Simulation summary

r2SCAN predicts that Ag₅Zn₃La₂ (C2) has an energy of formation of -0.22 eV/atom.